{"compound": "bare a-HfO2", "system": "surface Hf atom (bonded to 5 O; 1.9 Å below the surface's top heavy atom; one of 3 alike)", "method": "PBEsol ΔSCF on r²SCAN+rVV10 geometries", "remark": "its lab check passed, but had no case like this; one small patch, and a learned potential made the glass; less sure for a transition metal in a compound", "core-level Hf 4f7/2 binding-energy shift (relative to the substrate's own line) [eV]": 0.18}